[r2SCAN+rVV10] bare Mo(110), reaction GaMe3 → C3H8Ga* + H* (by C-H scission; GaMe3 = trimethylgallium) at a full inhibitor layer of (dimethylamino)trimethylsilane (bound by SiMe3(NMe2) → SiC5H14N* + ½ H2; 2.0 per nm²), 1.54 nm² cell (remark: other bonds change too; the inhibitors move aside, over an unknown barrier): Bader charge of the reacting Mo atom at the transition state = 0.28 e, Bader charge of the reacting C atom at the transition state = -0.80 e, Bader charge of the reacting H atom at the transition state = -0.16 e
[r2SCAN+rVV10] bare W(110), reaction MoOF4 → MoF4* + O* at a full inhibitor layer of acetylacetone (enol) (bound by Hacac → C5H7O2* + ½ H2; 2.7 per nm²), less one molecule per cell,, 1.48 nm² cell: Bader charge of the reacting Mo atom at the transition state = 1.62 e, Bader charge of the reacting O atom at the transition state = -1.11 e